Simulation summary

| crystal | space group | functional | alloy formation enthalpy from the I-42m parent compounds Cu2ZnSiTe4 and Ag2ZnSiTe4 [meV atom⁻¹] |
|---|---|---|---|
| monoclinic CuAgZnSiTe4 | C2 | SevenNet-l3i5 (machine-learned potential) | 3.791 |